Computed values

formula  symmetry  system  theory  remark  result
monoclinic Sn3Ti2S6Se4  #12  -  TM  -  density of states within about 0.4 eV of the Fermi energy 0.223 states/eV per atom
L12 Ir3Ti  -  -  DFT-HSE06  -  density of states within about 0.4 eV of the Fermi energy 0.523 states/eV per atom
Sc4RuPd3  P4/mmm  Ni substituting for Ru, 1 in 4  DFT-r2SCAN  -  density of states within about 0.4 eV of the Fermi energy 0.552 states/eV per atom
SrPd2Al  P63/mmc  neutral Pd-on-Al antisite, 32-atom cell  DFT-PBEsol  -  density of states within about 0.4 eV of the Fermi energy 0.437 states/eV per atom
tetragonal BiBa4Se2  #141  -  vdW-DF2  -  density of states within about 0.4 eV of the Fermi energy 0.685 states/eV per atom
orthorhombic NiCoZr3Si3  #38  Au_Ni, substituted fraction x = 1/6  DFT-HSE06  -  density of states within about 0.4 eV of the Fermi energy 0.423 states/eV per atom
monoclinic Mo2Nb2C3  #12  -  AM05  -  density of states within about 0.4 eV of the Fermi energy 0.424 states/eV per atom
hexagonal Y4ZnC2Bi  #187  Zr_Y (site 2 of 2), substituted fraction x = 1/16  DFT-HSE06  -  density of states within about 0.4 eV of the Fermi energy 0.497 states/eV per atom
trigonal La3Se2S  #164  neutral Se_S, 24-site supercell  DFT-PBEsol  -  density of states within about 0.4 eV of the Fermi energy 0.571 states/eV per atom
cubic Cu3Ti4O12  #204  neutral O_i, 38-site supercell  optB88-vdW  -  density of states within about 0.4 eV of the Fermi energy 0.303 states/eV per atom
paolovite (SnPd2)  -  -  DFT-r2SCAN  -  density of states within about 0.4 eV of the Fermi energy 0.331 states/eV per atom
cubic Cu4PdEr  #216  Zn_Pd, substituted fraction x = 1/4  DFT-PBEsol  doubtful: the cells may be in different spin or electronic states, so their differences needn't come from the stated change  density of states within about 0.4 eV of the Fermi energy 1.116 states/eV per atom; spin polarization near E_F -58.78 %; total spin moment per cell 10.87 μB; largest atomic spin magnetic moment 2.640 μB
rhombohedral IrFe3Sc2  #166  neutral Fe_Sc, 24-site supercell  DFT-r2SCAN  -  density of states within about 0.4 eV of the Fermi energy 0.493 states/eV per atom; spin polarization near E_F -20.82 %; total spin moment per cell 31.23 μB; largest atomic spin magnetic moment 3.226 μB
rhombohedral Ti4Hf3C2N5  #160  O_N (site 2 of 5), 6.67% O doping  HSE12  -  density of states within about 0.4 eV of the Fermi energy 0.212 states/eV per atom
tetragonal NbZrO4  #109  -  DFT-PBEsol  -  density of states within about 0.4 eV of the Fermi energy 0.494 states/eV per atom
MgHfZn2  Fm-3m  Au substituting for Zn, 1 in 16  GAM  -  density of states within about 0.4 eV of the Fermi energy 0.344 states/eV per atom
monoclinic W5Ti3  #12  neutral V_W (next to 2 Ti and 6 W), 24-site supercell  DFT-PBEsol  -  density of states within about 0.4 eV of the Fermi energy 1.040 states/eV per atom
tetragonal In8Hf5Y  #127  well-separated dopants  DFT-r2SCAN  -  density of states within about 0.4 eV of the Fermi energy 0.593 states/eV per atom
hexagonal BiGa5Sr5  #187  neutral Bi_Ga (12-fold site), 33-site supercell  DFT-HSE06  -  density of states within about 0.4 eV of the Fermi energy 0.306 states/eV per atom
tetragonal NbZrCN  #99  -  DFT-PBEsol  -  density of states within about 0.4 eV of the Fermi energy 0.344 states/eV per atom
tetragonal Ti2ZrC3  #139  B_C (next to 2 Ti and 4 Zr), substituted fraction x = 1/15  DFT-r2SCAN  -  density of states within about 0.4 eV of the Fermi energy 0.157 states/eV per atom
cubic Ti3TaSr4O12  #229  -  GAM  -  density of states within about 0.4 eV of the Fermi energy 0.184 states/eV per atom
monoclinic Ni6Fe5Si  #12  neutral V_Fe (next to 3 Fe, 8 Ni and 1 Si), 24-site supercell  DFT-PBEsol  -  density of states within about 0.4 eV of the Fermi energy 0.879 states/eV per atom; spin polarization near E_F -33.16 %; total spin moment per cell 27.89 μB; largest atomic spin magnetic moment 2.678 μB
delta-molybdenum mononitride  #186  Fe_Mo (site 1 of 2), substituted fraction x = 1/16  DFT-PBEsol  -  density of states within about 0.4 eV of the Fermi energy 0.432 states/eV per atom; spin polarization near E_F 0.05 %; total spin moment per cell 1.562 μB; largest atomic spin magnetic moment 1.901 μB
hexagonal Co4UB  #191  Ta_U (18-fold site), substituted fraction x = 1/6  DFT (LDA)  doubtful  density of states within about 0.4 eV of the Fermi energy 1.234 states/eV per atom; spin polarization near E_F -19.97 %; total spin moment per cell 4.27 μB; largest atomic spin magnetic moment 0.720 μB
tetragonal Hf3Ge2  #127  -  DFT (LDA)  -  density of states within about 0.4 eV of the Fermi energy 0.673 states/eV per atom
ZrPd3Ge2  Pmc21  Bi substituting for Ge (next to 8 Pd and 1 Zr), 1 in 8  r²SCAN+SOC  -  density of states within about 0.4 eV of the Fermi energy 0.530 states/eV per atom
KBaTa2O6  Fm-3m  neutral K interstitial, 30-atom cell  DFT-PBEsol  -  density of states within about 0.4 eV of the Fermi energy 0.181 states/eV per atom
tetragonal In2Ca4O  #141  -  optB88-vdW  -  density of states within about 0.4 eV of the Fermi energy 0.321 states/eV per atom
orthorhombic Sn6SiGe3  #44  -  DFT-PBEsol  -  density of states within about 0.4 eV of the Fermi energy 0.104 states/eV per atom; mixing enthalpy with respect to Imm2 Sn3Si2 and Imm2 Sn3Ge2 -1.666 meV atom⁻¹
Ti2Nb4N3  Cm  W substituting for Nb (site 3 of 3), 1 in 12  rev-vdW-DF2  -  density of states within about 0.4 eV of the Fermi energy 0.412 states/eV per atom
tetragonal MnCu2GeSe4  #121  Ag_Cu, substituted fraction x = 1/8  v2-sregTM  -  density of states within about 0.4 eV of the Fermi energy 0.169 states/eV per atom; spin polarization near E_F 16.04 %; total spin moment per cell 19.66 μB; largest atomic spin magnetic moment 4.148 μB